DFT results

We ran OFR2 on In₆N₄PAs in P3m1 (at 2 GPa) and found that its cell volume per atom is 18.5 A^3/atom.

We ran r2SCAN on Ga7P2N2Sb3 in R3m and found that its density of electronic states g(E) within roughly 0.4 eV on either side of the Fermi level is 0.106 states/eV per atom.

We ran LDA on TaCu₂ in Fd3̄m and found that its density of electronic states g(E) within roughly 0.2 eV on either side of the Fermi level is 1.738 states/eV per atom.

When V11Ni in Immm is calculated with r2SCAN+rVV10, the cell volume per atom is 12.9 A^3/atom.

When BaPd₂S₄ in P2₁/m (biaxially strained by -0.8% in the (001) plane) is calculated with PBEsol, the strain energy per atom is 0.690 meV per atom and the mean in-plane stress σ∥ (positive = tensile) is -0.589 GPa.

When WSe₂ in R3̄m is calculated with rev-vdW-DF2, the formation energy is -0.31 eV per atom. When WSe2 (P63/mmc) is measured, the formation enthalpy is -185.3 kJ/mol (298 K).

When LuPo in P63/mmc is calculated with r2SCAN, the single-crystal elastic constant C33 is 96.26 GPa, the single-crystal elastic constant C44 is 28.96 GPa, the Poisson's ratio νH in the Hill approximation is 0.292, the longitudinal sound speed in the polycrystalline material is 2.974 km/s, the S-wave velocity of the polycrystalline material is 1.613 km/s and the θD from elastic constants is 172.0 K.

We ran LDA on K2PdS2 in Pbam and found that its structural energy difference relative to the Immm form is 27.78 meV per atom.